Computed values

formula & case & functional & remark & base-10 logarithm of the forward reaction rate constant in s⁻¹ at 200 °C & base-10 logarithm of the forward reaction rate constant in s⁻¹ at 300 °C & base-10 logarithm of the forward reaction rate constant in s⁻¹ at 400 °C \\
\hline
Ir(CH2CHCH2)3* dissociation into Ir(CH2CHCH2)2* and CH2CHCH2* on Ir(111) with 3.7 preadsorbed NH per nm² & 1.61 nm² cell & harmonic transition-state theory on optB88-vdW//rev-vdW-DF2 & the same calculation in rev-vdW-DF2 missed its lab check on clean surfaces' barriers; the layer rearranges into a lower form than its reference; counts from the reactant's rearranged layer; the top may be too high, as its layer is in a higher form than the reactant's; the search may have missed a lower arrangement of the layer; DFT didn't follow the whole path; the saddle is mainly another motion than the bond's breaking; may be too fast, as any rise to the separated fragments isn't counted & 4.8 & 6.3 & 7.4 \\
elementary step RhF* → Rh* + F* on Rh(111) in the presence of 11.9 preadsorbed Zn* per nm² & 1.01 nm² cell & harmonic transition-state theory on RPBE//rev-vdW-DF2 & - & 10.6 & 10.9 & 11.1 \\